Simulation summary

Compound  Symmetry  Case  Theory  Remark  Result
bulk crystalline LaF3  P-3c1  etch reaction LaF3(s) + iPrOH(g) → LaF2(OiPr)(g) + HF(g)  RPBE//r2SCAN+rVV10  only r2SCAN+rVV10 has a lab check's verdict  ΔE_rxn per atom removed (overall reaction) 3.05 eV
Mo(CO)6 on θ = 0.5 ML O (threefold hollows, 2×1) on Mo(110)  -  non-dissociative adsorption, θ = 0.89 nm⁻²  r2SCAN+rVV10  at best metastable, as a reacted form is lower in r2SCAN+rVV10  adsorbate charge state from Bader charge analysis (net charge, electron gain negative) -1.08 e; adsorbate-induced work function change 0.04 eV
CH3C(O)CC(CH3)O* → CH3C(O)CC(CH2)O* + H* on Ir(211)  -  -  harmonic transition-state theory on RPBE//rev-vdW-DF2  the barrier may be too low, as DFT didn't follow the whole path  200 °C forward rate constant, log10(k/s⁻¹) 1.4; 300 °C forward rate constant, log10(k/s⁻¹) 3.2; 400 °C forward rate constant, log10(k/s⁻¹) 4.6; log10 of the reverse rate coefficient in s⁻¹ per surface site at 300 °C, for unit coverages of the reacting species 7.9
gas-phase reaction W(NEtMe)6 → W(NEtMe)5 + NEtMe  -  -  a collision-limit estimate on PBE0-D3(BJ)  not checked against measurements  log10 of the upper-bound first-order rate constant (s⁻¹) in the high-pressure limit at 200 °C 2.0; log10 of the upper-bound first-order rate constant (s⁻¹) in the high-pressure limit at 300 °C 5.5; log10 of the upper-bound first-order rate constant (s⁻¹) in the high-pressure limit at 400 °C 7.9
indium-doped tetragonal HfO2 (space group P42/nmc) with In on 6.25% of its cation sites and compensating vacancies on 1.56% of its O sites  -  film constrained in plane to the (111) net of the polar phase, biaxially strained by +2%, own lowest-energy orientation, alloy modeled by one Hf30In2O63 SQS  r2SCAN+rVV10  the tetragonal cell is distorted, and is tetragonal only on average  mean Bader net atomic charge on indium 1.99 e; mean Bader net atomic charge on hafnium 2.73 e; mean Bader net atomic charge on oxygen -1.36 e
hydrogen transfer from adsorbed SiHN(C(CH3)(NCH3))(CH3) to the Cu(111) surface leaving adsorbed SiN(C(CH3)(NCH3))(CH3)  -  -  RPBE//rev-vdW-DF2  -  activation barrier relative to the adsorbed reactant 0.21 eV
clean (100) surface of TiN  -  reaction [CH3O]* + Ru(PhEt)(Et-chd) → [CH3O]Ru(PhEt)* + Et-chd (Ru(PhEt)(Et-chd) = (1-ethyl-1,4-cyclohexadiene)(ethylbenzene)ruthenium) at a full inhibitor layer of trimethoxy(propyl)silane (bound by Si(nPr)(OMe)3 → SiC5H13O2* + CH3O*; 1.7 per nm²), 10 Pa gas pressure, 1.78 nm² cell  transition-state theory on optB88-vdW//r2SCAN+rVV10  not checked against measurements; a spectator ligand has slipped on or left its metal; from a constrained structure, not a true saddle; its electronic state is in doubt; with estimated vibrations  Arrhenius activation energy for reaction from the adsorbed state (250 °C) 2.38 eV; log10 of the rate constant from the adsorbed state in s⁻¹ at 250 °C -9.0
calcium nickel germanide (CaNi2Ge2)  No. 139  geometry optimized at the r²SCAN level  LAK + Boltzmann transport with a constant relaxation time  the same calculation in r2SCAN missed its lab check on Hall coefficients for a constant mean free path  initial slope dρ_H/dB of the ordinary Hall resistivity for B ∥ a at 295 K (negative if electron-like) 1.41 ×10⁻¹⁰ m³/C; low-field ordinary Hall coeff. (295 K, B ∥ c, n-type negative) 0.594 ×10⁻¹⁰ m³/C; directional mean of the ordinary Hall coefficient for ω_cτ ≪ 1 at 295 K (R_H < 0 for electrons) 1.14 ×10⁻¹⁰ m³/C
hexagonal wurtzite AlN containing yttrium on 25% of cation sites, arranged as whole columns along [0001]  -  no applied stress or strain, modeled with an Al36Y12N48 cell  HSE  -  clamped static relative permittivity perpendicular to the c axis 9.88; ε_33^S (static) 11.89
interstitial H in amorphous InGaZnO4 of low density (4.75 g/cm³)  -  mean over sites  HSE06 + transition-state theory with r2SCAN prefactors  a learned potential made the glass; not checked against measurements; in r2SCAN it would probably ionise first at some sites; a larger cell would probably lower r2SCAN's barrier at some sites  log10(rate/s⁻¹) at T = 100 °C, hydroxyl formation from H bound to metal, lowest-barrier hop, defect charge -1 -1.8; log10(rate/s⁻¹) at T = 250 °C, hydroxyl formation from H bound to metal, lowest-barrier hop, defect charge -1 2.5; log10(rate/s⁻¹) at T = 400 °C, hydroxyl formation from H bound to metal, lowest-barrier hop, defect charge -1 4.9
wz-AlN with a cation-site B concentration of 8.33%  -  (0001)-oriented film at -2% biaxial strain, single Al44B4N48 special quasirandom structure, lowest unconstrained polarization-switching path found for 48 formula units  HSE06 on r2SCAN+rVV10 geometries  not checked against measurements  barrier height for polarization switching 88.7 meV per formula unit
Si  -  substitutional Y dopant (Y_{Si}), in the q = -1 charge state  r²SCAN  such values missed their lab check; one k-point can split like atoms by about 0.3 eV; the frozen core may make Si's shifts 10 to 20% too large  initial-state Si 2p core-level binding energy shift relative to the pristine crystal for an atom 1.4 Å from the defect center -0.31 eV; initial-state Si 2p core-level binding energy shift relative to the pristine crystal for an atom 2.4 Å from the defect center -0.10 eV; ΔE_B(Si 2p) relative to the perfect crystal (initial state, mean of 2 atoms 2.5 Å from the defect centre) -0.13 eV; silicon 2p initial-state core-level shift (CLS) in binding energy with respect to the pristine crystal, for the one atom with the lower value among 2 inequivalent types 3.8 Å from the center of the defect -1.02 eV; mean Si 2p BE shift vs. defect-free bulk in the initial-state approximation (2 atoms 3.8 Å from the defect centre, higher-valued of 2 groups at this distance) -0.10 eV; Si 2p BE(defective) − BE(pristine), initial state only, 2-atom mean for the lower-valued of 2 kinds of site at 3.9 Å from the defect centre -1.05 eV
aqueous conversion of [Sb(C3H2O4)(OH)(H2O)] (seesaw, singlet, ligand bound by 2 carboxyl O) to [Sb(C3H3O4)(OH)2] (trigonal pyramidal, singlet, ligand bound by 1 carboxyl O, protonated at carboxyl O)  -  balanced by liquid water; ligand, in any protonation state: malonate  ωB97M-V/SMD//B3LYP-D4 with no outer waters  not checked against measurements  ΔG°(25 °C) 3.4 kJ mol⁻¹
gas-phase dissociative ionization e⁻ + HfCp(NMe2)2 → HfCp(NMe2)⁺ (rearranged) + NMe2 + 2 e⁻  -  -  ωB97M-V//ωB97X-D3(BJ)  not checked against measurements  minimum energy thermochemically required for the reaction at 0 K 9.41 eV
Re(0001) with adsorbed SiCl4 and no other surface species or termination layer  -  coverage 0.95 per nm², reacted: split into SiCl3 (on Re) and Cl (on Re), 1 Si-Cl bond opened  r2SCAN+rVV10  this method missed its lab check; other products may be lower  reactive adsorption energy from the gas (negative if exothermic) -3.03 eV
amorphous In-Ga-Zn oxide (In:Ga:Zn = 2:1:1)  -  O atom (bonded to 4 In; 3.68 Å from the defect) at an O vacancy (charge 0; the missing O was bonded to 3 In and 1 Ga; nearest metals In at 1.8 Å, Ga at 1.9 Å, In at 2.6 Å, In at 3.4 Å and In at 3.6 Å)  HSE06 on r2SCAN geometries  such values missed their lab check; a learned potential made the glass  ¹⁷O QCC (C_Q) -1.70 MHz